{"compound": "wurtzite GaN (101̄0) slab model (space group P63mc, 6 cation layers, no substrate)", "system": "2×1 cell, bare, doped with 1 In for Ga per 33 Å² cell, dopants in the outermost cation layer", "method": "r2SCAN on r2SCAN+rVV10 geometries", "remark": "the same calculation in r2SCAN+rVV10 missed its lab check", "segregation energy from the film's middle (negative if favorable) [eV per In]": -0.246}
{"compound": "Si(100)-(2×1), with one Cl on each dimer atom", "system": "Si atom (in F2Si; bonded to 2 F, and to Cl and Si of the surface) of reacted SiF2 (turned into ClF2Si (with Cl from the slab, on Si)), coverage 0.85 per nm²", "method": "r2SCAN+rVV10", "remark": "other products may be lower", "bond length Si-F [Å]": 1.58, "bond length Si-Cl (to the surface) [Å]": 2.02, "bond length Si-Si (to the surface) [Å]": 2.33, "height above the adsorbate-free surface's top heavy atom [Å]": 0.1}
{"compound": "clean Co(0001)", "system": "band of the Mo-F stretch of F bonded to Mo (one mode per cell) at the reacting site after the step MoF6 → MoF5* + F*, 0.8 nm² cell", "method": "r2SCAN+rVV10", "remark": "the product may have lower forms", "mean length of the stretching bonds [Å]": 1.846, "Cartesian force constant between the bond's two atoms (along the bond) [eV/Å²]": 24.8}
{"compound": "wurtzite AlN", "space_group": "P63mc", "system": "Ca on Al's site next to a vacancy of N, net spin 0 μB at charge 0 and 1 μB at charge -1", "method": "HISS", "remark": "such barriers missed their lab check, and real ones can be far lower", "Marcus capture barrier (electron capture at charge 0) [eV]": 0.09}
{"compound": "one W adatom on strained Rh(111) (εxx = εyy = +3%)", "method": "r2SCAN+rVV10", "remark": "this method missed its lab check on metal adatoms; the slab's magnetism may be an artefact", "adsorption energy from the free atom (negative if bound) [eV]": -6.712}
{"compound": "non-crystalline In-Ga oxide of metal composition In:Ga = 2:1", "system": "O atom (bonded to 3 In and 1 Ga; 3.24 Å from the defect) at interstitial H (charge -1; as a hydroxyl; nearest metals Ga at 2.3 Å, Ga at 2.4 Å, In at 2.6 Å, In at 2.8 Å and Ga at 3.0 Å)", "method": "HSE06 on r2SCAN geometries", "remark": "such values missed their lab check; a learned potential made the glass; it may ionize in a larger cell; metals trap two of the electrons, and in HSE06 such forms are almost never as stable as charge +1; includes a lasting rearrangement of the glass", "quadrupole coupling C_Q of ¹⁷O [MHz]": -1.50}
{"compound": "aqueous cleavage of the Si-O bond of Si(OH)2-O in the ring Si(OH)2O(SiH2O)2 (a cluster model of strained SiO2) by two HF", "system": "3 further explicit waters, etchant at 1 mol/L, its parts already together, associative path", "method": "ωB97M-V/SMD//B3LYP-D4", "remark": "this method missed its lab check", "Gibbs energy barrier at 25 °C (largest rise from the reactants or any minimum reached first) [kJ/mol]": 53.4, "log10 of the Eyring rate per bond in s⁻¹ (25 °C, 1 mol/L of preassociated etchant)": 3.4}
{"compound": "molybdenum disilicide (MoSi₂)", "space_group": "#139", "system": "rhodium diffusion via vacancies, on Mo's site, paired with a vacancy of Mo", "method": "PBEsol on r2SCAN geometries", "remark": "the same calculation in r2SCAN missed its lab check; may not be converged with the cell's size; an upper bound", "activation energy of diffusion at a fixed vacancy concentration [eV]": 5.82}
{"compound": "N-decorated O vacancy near the interface of amorphous HfO₂ on amorphous InGaZn₄O₇", "system": "1.0 Å into the amorphous HfO2 from interface 1", "method": "DFT (r2SCAN)", "remark": "one site in one model; includes a wider rearrangement of the stack; the same calculation in HSE06 missed its lab check", "transition level above valence band of amorphous InGaZn4O7 (+5/+2) [eV]": 0.74}
{"compound": "amorphous SiO2 with 2.1 OSiMe3 and 2.1 OH per nm²", "system": "one impact of a neutral 25 eV Ar atom, incident along the normal, aimed at a point 0.1 Å from the highest Si atom, on a line that passes 1.55 Å from H 1.8 Å above the top and 1.67 Å from H 1.9 Å above the top, slab at 0 K, depths below the host's highest atom, negative above it", "method": "r2SCAN molecular dynamics", "remark": "one trajectory, not a mean; a learned potential made the glass", "distance from the projectile to its nearest atom (at 49.1 fs) [Å]": 2.20, "distance from the projectile to its nearest atom (at 72.6 fs) [Å]": 2.75, "distance from the projectile to its nearest atom (at 94.1 fs) [Å]": 3.00, "distance from the projectile to its nearest atom (at 115.6 fs) [Å]": 3.25}
{"compound": "amorphous Ga-Zn oxide (Ga:Zn = 1:2)", "system": "O atom (neighbours Ga at 1.86 Å (which has 5 O), Zn at 1.96 Å (4 O), Zn at 2.00 Å (3 O); 3.05 Å from the defect) at interstitial H (charge -1; as H on metal; nearest metals Zn at 1.7 Å, Zn at 1.8 Å, Zn at 2.7 Å, Zn at 3.0 Å and Zn at 3.3 Å)", "method": "DFT (r2SCAN)", "remark": "such values missed their lab check; a learned potential made the glass; usually not the lowest form at this charge; includes a lasting rearrangement of the glass", "quadrupole coupling C_Q of ¹⁷O [MHz]": -4.18, "field-gradient asymmetry η": 0.89}
{"compound": "gallium arsenide (GaAs)", "space_group": "#216", "system": "ordered alloy formed by replacing 1 out of every 8 As atoms with Se, neutral Ga8As7Se cell of symmetry F-43m", "method": "DFT (r2SCAN)", "mean lattice constant a (of the host's cell) [Å]": 5.715}
{"compound": "Ru(0001), with a quarter layer of O in hcp hollows (2×2)", "system": "Zn atom (bonded to 2 C, and to Ru of the surface) of intact adsorbed ZnMe2, coverage 0.99 per nm²", "method": "RPBE ΔSCF on r2SCAN+rVV10 geometries", "remark": "not checked against measurements; at best metastable, as a reacted form is lower", "core-level Zn 2p3/2 binding-energy shift (relative to Zn bonded to 2 C in gaseous ZnMe2, after adding the adsorbate-free surface's work function) [eV]": -2.26}
{"compound": "(Sr, Ta) co-doped rutile TiO₂ with 1 Sr and 2 Ta on Ti sites in 16 formula units", "system": "lowest arrangement found, stress-free, space group P1", "method": "r2SCAN+rVV10", "remark": "not checked against measurements; the rutile cell can't hold a distortion that may lower it", "share of O in the valence band edge": 0.98, "share of Ti in the conduction band edge": 0.88, "share of O in the conduction band edge": 0.06, "share of Ta in the conduction band edge": 0.06}
{"compound": "diffusion of the interstitial F along the coincidence interface of tetragonal MoSi2(110) with β-Si3N4(0001)", "system": "matched at 3:1 surface cells, rotated by 29.9°, Si3N4 strained by 3.1% and 2.8%", "method": "DFT (r2SCAN)", "remark": "this method missed its lab check; an idealized interface; some host atoms leave their sites in the lowest form", "segregation energy from the same defect in bulk MoSi2 (negative if bound) [eV]": -5.03}
{"compound": "wet-etch scission of the Si-O linkage of the low-k or silane-monolayer model cluster Si(C(CH₃)₃)(OH)₂-OSiH₃ by HF in the presence of H₃O⁺", "system": "3 further explicit waters, etchant at 1 mol/L, its parts already together, associative path", "method": "B3LYP-D4/C-PCM", "remark": "this method missed its lab check", "Gibbs energy rise at 25 °C (between the two points that set ωB97M-V's barrier) [kJ/mol]": 81.5}